DFT results

Calculations on C14H18N2O (space group #2) with r2SCAN+rVV10 yield a single-crystal elastic constant C45 of -0.8 GPa, a single-crystal elastic constant C46 of -0.3 GPa and a single-crystal elastic constant C56 of -3.0 GPa.
With r²SCAN, we obtain for CoCuTi (space group #63) a single-crystal elastic constant C44 of 38.1 GPa, a single-crystal elastic constant C55 of 97.2 GPa and a single-crystal elastic constant C66 of 103 GPa.
With r2SCAN+rVV10, we obtain for ClZr (space group #166) a single-crystal elastic constant C11 of 105 GPa, a single-crystal elastic constant C12 of 59.5 GPa, a single-crystal elastic constant C13 of 14.7 GPa, a single-crystal elastic constant C33 of 51.1 GPa, a single-crystal elastic constant C44 of 12.2 GPa and a single-crystal elastic constant C14 of 6.2 GPa.
Calculations on B2Ba4N4O (space group #64) with r²SCAN yield a single-crystal elastic constant C11 of 98.3 GPa, a single-crystal elastic constant C12 of 40.4 GPa, a single-crystal elastic constant C13 of 41.5 GPa, a single-crystal elastic constant C22 of 91.4 GPa, a single-crystal elastic constant C23 of 42.1 GPa and a single-crystal elastic constant C33 of 90.1 GPa.
With r2SCAN+rVV10, we obtain for C10H9CdNO8 (space group #2) a single-crystal elastic constant C24 of -7.0 GPa, a single-crystal elastic constant C25 of 1.5 GPa, a single-crystal elastic constant C26 of -6.7 GPa, a single-crystal elastic constant C34 of -4.3 GPa, a single-crystal elastic constant C35 of -10.7 GPa and a single-crystal elastic constant C36 of 2.4 GPa.
Calculations on AuC3NH5Cl (space group P21/m) with r2SCAN+rVV10 yield a single-crystal elastic constant C44 of 3.6 GPa, a single-crystal elastic constant C55 of 10.6 GPa, a single-crystal elastic constant C66 of 3.2 GPa, a single-crystal elastic constant C15 of -1.5 GPa, a single-crystal elastic constant C25 of 1.1 GPa and a single-crystal elastic constant C35 of -5.7 GPa.
With r2SCAN+rVV10, we obtain for K2InP2S7 (space group C2/m) (remark: elastically unstable) a single-crystal elastic constant C11 of 25.2 GPa, a single-crystal elastic constant C12 of 12.4 GPa, a single-crystal elastic constant C13 of 11.5 GPa, a single-crystal elastic constant C22 of 61.7 GPa, a single-crystal elastic constant C23 of 14.7 GPa and a single-crystal elastic constant C33 of 35.8 GPa.
Calculations on Al8Cu6Mg (space group #148) with r²SCAN yield a single-crystal elastic constant C15 of -16.8 GPa.
With r²SCAN, we obtain for Ca2Al(SO4)2ClF2·4H2O (space group I4/m) a single-crystal elastic constant C11 of 90.9 GPa, a single-crystal elastic constant C12 of 5.4 GPa, a single-crystal elastic constant C13 of 24.3 GPa, a single-crystal elastic constant C33 of 146 GPa, a single-crystal elastic constant C44 of 16.8 GPa and a single-crystal elastic constant C66 of 15.6 GPa.
Calculations on MnIn2SnO6 (space group R-3) with r2SCAN+U yield a single-crystal elastic constant C15 of 1.0 GPa.
With r²SCAN, we obtain for AuFeNi6 (space group #123) a single-crystal elastic constant C11 of 277 GPa, a single-crystal elastic constant C12 of 172 GPa, a single-crystal elastic constant C13 of 163 GPa, a single-crystal elastic constant C33 of 280 GPa, a single-crystal elastic constant C44 of 114 GPa and a single-crystal elastic constant C66 of 134 GPa.
Calculations on Ti4ZnGa3 (space group Fmmm) with r²SCAN yield a single-crystal elastic constant C11 of 195 GPa, a single-crystal elastic constant C12 of 106 GPa, a single-crystal elastic constant C13 of 78.5 GPa, a single-crystal elastic constant C22 of 173 GPa, a single-crystal elastic constant C23 of 104 GPa and a single-crystal elastic constant C33 of 198 GPa.
Calculations on V3ZnC (space group Cmcm) with r²SCAN yield a single-crystal elastic constant C44 of 64.0 GPa, a single-crystal elastic constant C55 of 96.1 GPa and a single-crystal elastic constant C66 of 135 GPa.
With r²SCAN, we obtain for Fe2GaNi6 (space group #12) a single-crystal elastic constant C11 of 308 GPa, a single-crystal elastic constant C12 of 167 GPa, a single-crystal elastic constant C13 of 123 GPa, a single-crystal elastic constant C22 of 255 GPa, a single-crystal elastic constant C23 of 156 GPa and a single-crystal elastic constant C33 of 306 GPa.
Calculations on Ba3Mn2S7 (space group #139) with r²SCAN yield a single-crystal elastic constant C11 of 92.0 GPa, a single-crystal elastic constant C12 of 33.3 GPa, a single-crystal elastic constant C13 of 37.9 GPa, a single-crystal elastic constant C33 of 96.3 GPa, a single-crystal elastic constant C44 of 18.1 GPa and a single-crystal elastic constant C66 of 26.5 GPa.
Calculations on YSc2Te4 (space group C2/m) with r2SCAN+rVV10 yield a single-crystal elastic constant C44 of 25.6 GPa, a single-crystal elastic constant C55 of 28.4 GPa, a single-crystal elastic constant C66 of 30.0 GPa, a single-crystal elastic constant C15 of -2.5 GPa, a single-crystal elastic constant C25 of 1.6 GPa and a single-crystal elastic constant C35 of 6.9 GPa.
With r2SCAN+U, we obtain for Co5O8 (space group #5) a single-crystal elastic constant C44 of 91.4 GPa, a single-crystal elastic constant C55 of 88.3 GPa, a single-crystal elastic constant C66 of 88.6 GPa, a single-crystal elastic constant C15 of 0.3 GPa, a single-crystal elastic constant C25 of -3.4 GPa and a single-crystal elastic constant C35 of 0.0 GPa.
Calculations on K3Gd(BO3)2 (space group Pnnm) with r²SCAN yield a single-crystal elastic constant C44 of 56.3 GPa, a single-crystal elastic constant C55 of 0.8 GPa and a single-crystal elastic constant C66 of 0.4 GPa.
With r2SCAN+rVV10, we obtain for BaF3O2 (space group #2) a single-crystal elastic constant C11 of 60.7 GPa, a single-crystal elastic constant C12 of 22.5 GPa, a single-crystal elastic constant C13 of 10.9 GPa, a single-crystal elastic constant C22 of 41.3 GPa, a single-crystal elastic constant C23 of 10.7 GPa and a single-crystal elastic constant C33 of 23.5 GPa.
Calculations on As2CsH2O8Sc (space group #2) with r²SCAN yield a single-crystal elastic constant C24 of -14.8 GPa, a single-crystal elastic constant C25 of 1.2 GPa, a single-crystal elastic constant C26 of 5.8 GPa, a single-crystal elastic constant C34 of -6.4 GPa, a single-crystal elastic constant C35 of 4.7 GPa and a single-crystal elastic constant C36 of -1.3 GPa.
Calculations on HfMnIr2 (space group P4/mmm) with r²SCAN yield a single-crystal elastic constant C11 of 308 GPa, a single-crystal elastic constant C12 of 135 GPa, a single-crystal elastic constant C13 of 195 GPa, a single-crystal elastic constant C33 of 336 GPa, a single-crystal elastic constant C44 of 127 GPa and a single-crystal elastic constant C66 of 146 GPa.
With r²SCAN, we obtain for AuCCoY2 (space group #123) a single-crystal elastic constant C11 of 219 GPa, a single-crystal elastic constant C12 of 53.8 GPa, a single-crystal elastic constant C13 of 49.7 GPa, a single-crystal elastic constant C33 of 300 GPa, a single-crystal elastic constant C44 of 40.0 GPa and a single-crystal elastic constant C66 of 41.5 GPa.
Calculations on Ba8Bi4O17 (space group #1) with r²SCAN yield a single-crystal elastic constant C11 of 147 GPa, a single-crystal elastic constant C12 of 73.3 GPa, a single-crystal elastic constant C13 of 52.5 GPa, a single-crystal elastic constant C22 of 138 GPa, a single-crystal elastic constant C23 of 46.8 GPa and a single-crystal elastic constant C33 of 99.7 GPa.
With r2SCAN+U, we obtain for Ba4CaMo3O12 (space group #71) a single-crystal elastic constant C11 of 291 GPa, a single-crystal elastic constant C12 of 74.9 GPa, a single-crystal elastic constant C13 of 78.9 GPa, a single-crystal elastic constant C22 of 275 GPa, a single-crystal elastic constant C23 of 74.3 GPa and a single-crystal elastic constant C33 of 283 GPa.
Calculations on IrPdTe4 (space group #10) with r2SCAN+rVV10 yield a single-crystal elastic constant C46 of 3.8 GPa.
With r²SCAN, we obtain for Ba3In2Pd4 (space group #12) a single-crystal elastic constant C44 of 20.9 GPa, a single-crystal elastic constant C55 of 15.1 GPa, a single-crystal elastic constant C66 of 14.3 GPa, a single-crystal elastic constant C15 of -4.1 GPa, a single-crystal elastic constant C25 of 1.5 GPa and a single-crystal elastic constant C35 of 3.6 GPa.
Calculations on AsLa4NSe2 (space group #10) with r2SCAN+rVV10 yield a single-crystal elastic constant C46 of 19.6 GPa.
Calculations on AgAs2In3S2 (space group #115) with r2SCAN+rVV10 yield a single-crystal elastic constant C11 of 100 GPa, a single-crystal elastic constant C12 of 34.2 GPa, a single-crystal elastic constant C13 of 51.4 GPa, a single-crystal elastic constant C33 of 73.6 GPa, a single-crystal elastic constant C44 of 22.6 GPa and a single-crystal elastic constant C66 of 13.0 GPa.
With r2SCAN+rVV10, we obtain for C9H10N2O5 (space group #2) a single-crystal elastic constant C11 of 26.0 GPa, a single-crystal elastic constant C12 of 9.9 GPa, a single-crystal elastic constant C13 of 10.2 GPa, a single-crystal elastic constant C22 of 19.4 GPa, a single-crystal elastic constant C23 of 11.8 GPa and a single-crystal elastic constant C33 of 51.6 GPa.
With r²SCAN, we obtain for Mg3O6W (space group #14) a single-crystal elastic constant C44 of 87.1 GPa, a single-crystal elastic constant C55 of 97.7 GPa, a single-crystal elastic constant C66 of 82.3 GPa, a single-crystal elastic constant C15 of -0.4 GPa, a single-crystal elastic constant C25 of -3.1 GPa and a single-crystal elastic constant C35 of 4.0 GPa.
Calculations on Al2Cu2Hf2NiPt (space group #115) with r²SCAN yield a single-crystal elastic constant C11 of 231 GPa, a single-crystal elastic constant C12 of 119 GPa, a single-crystal elastic constant C13 of 150 GPa, a single-crystal elastic constant C33 of 207 GPa, a single-crystal elastic constant C44 of 61.4 GPa and a single-crystal elastic constant C66 of 29.0 GPa.
With r2SCAN+U, we obtain for Mn2FeV3(PO4)6 (space group P1) a single-crystal elastic constant C45 of -4.0 GPa, a single-crystal elastic constant C46 of 0.6 GPa and a single-crystal elastic constant C56 of 3.4 GPa.